Calculated properties

Task: estimate the HSE06 + one-dimensional multiphonon theory result for an O–P defect pair (O_i–P_Si) in β-trisilicon tetranitride (space group P63/m) (net spin 0 μB at charge +1 and 1 μB at charge 0, in a metastable form at charge 0) (remark: the pair isn't bound at some charges; the carrier changes its orbital on the way; from an extrapolated curve; near or past the s-wave limit, so it only shows fast capture; such values missed their lab check badly, and real capture can be far faster).
Answer: electron capture cross-section σn at 300 K via direct multiphonon emission, defect charge q = +1 before capture 6.5e-13 cm², electron capture cross-section σn at 150 K via direct multiphonon emission, defect charge q = +1 before capture 1.3e-12 cm², electron capture cross-section σn at 450 K via direct multiphonon emission, defect charge q = +1 before capture 4.2e-13 cm², electron trapping coefficient at 300 K via direct multiphonon emission, trap charge state +1 prior to capture 8.9e-06 cm³/s and thermal activation energy of σn near 300 K, electron capture at q = +1 -0.03 eV

Task: estimate the r2SCAN + one-dimensional multiphonon theory with HSE06 coupling result for an O–O defect pair (O_i–O_i) in indium gallium zinc oxide (InGaZnO4) (space group P2/m) (with its cations ordered, net spin 1 μB at charge +1 and 0 μB at charge 0) (remark: one charge is never the lowest (negative U); the pair isn't bound at some charges; one vibration describes it poorly; one charge would lose its carrier to a band; from an extrapolated curve; such values missed their lab check badly, and real capture can be far faster).
Answer: hole capture cross section by direct multiphonon emission at 300 K for the defect in charge state 0 3e-19 cm²

Task: estimate the DD-r2SCAN + one-dimensional multiphonon theory with HSE06 coupling result for substitutional Sn on the Al site in α-aluminum(III) oxide (net spin 1 μB at charge 0 and 0 μB at charge -1) (remark: one charge is never the lowest (negative U); such values missed their lab check badly, and real capture can be far faster).
Answer: electron capture cross-section σn at 300 K via direct multiphonon emission, defect charge q = 0 before capture 3.8e-17 cm²

Q: What does HISS + one-dimensional multiphonon theory with HSE06 coupling give for N on C's site next to O on C's site in 4H-SiC (space group P63mc) (on the hexagonal site of C and the quasi-cubic site of C, net spin 0 μB at charge +1 and 1 μB at charge 0, in a metastable form at charge +1) (remark: one charge is never the lowest (negative U); one vibration describes it poorly; from an extrapolated curve; other routes probably dominate; such values missed their lab check badly, and real capture can be far faster)?
A: The electron capture cross-section σn at 300 K via direct multiphonon emission, defect charge q = +1 before capture is 3.9e-15 cm².

Q: What does HISS + one-dimensional multiphonon theory with HSE06 coupling give for a B–Al defect pair (B_Si–Al_Si) in elemental silicon (Si) (net spin 1 μB at charge -1 and 0 μB at charge -2) (remark: the pair isn't bound at some charges; from an extrapolated curve; other routes probably dominate; such values missed their lab check badly, and real capture can be far faster)?
A: The hole capture cross section by direct multiphonon emission at 300 K for the defect in charge state -2 is 1.1e-15 cm².

Task: estimate the HISS + one-dimensional multiphonon theory with HSE06 coupling result for Sn on Hf's site next to interstitial Li in monoclinic HfO2 (space group P21/c) (net spin 0 μB at charge +1 and 1 μB at charge 0) (remark: one charge is never the lowest (negative U); from an extrapolated curve; near or past the s-wave limit, so it only shows fast capture; such values missed their lab check badly, and real capture can be far faster).
Answer: electron capture cross-section σn at 300 K via direct multiphonon emission, defect charge q = +1 before capture 6.6e-13 cm²

Task: estimate the r2SCAN + one-dimensional multiphonon theory with HSE06 coupling result for a Zr interstitial in monoclinic zirconium(IV) oxide (net spin 0 μB at charge +4 and 1 μB at charge +3) (remark: from an extrapolated curve; other routes probably dominate; such values missed their lab check badly, and real capture can be far faster).
Answer: electron capture cross-section σn at 300 K via direct multiphonon emission, defect charge q = +4 before capture 1.1e-18 cm²

Task: estimate the r2SCAN + one-dimensional multiphonon theory with HSE06 coupling result for a vacancy–Fe defect pair (v_N–Fe_Ga) in gallium mononitride (GaN) (net spin 4 μB at charge 0 and 3 μB at charge -1) (remark: other routes probably dominate; such values missed their lab check badly, and real capture can be far faster).
Answer: electron capture cross-section σn at 300 K via direct multiphonon emission, defect charge q = 0 before capture 1.1e-18 cm²

Task: estimate the DD-r2SCAN + one-dimensional multiphonon theory with HSE06 coupling result for Mn on Al's site in wurtzite AlN (space group P63mc) (net spin 2 μB at charge +2 and 3 μB at charge +1) (remark: other routes probably dominate; such values missed their lab check badly, and real capture can be far faster).
Answer: hole capture cross section by direct multiphonon emission at 300 K for the defect in charge state +1 8.3e-22 cm²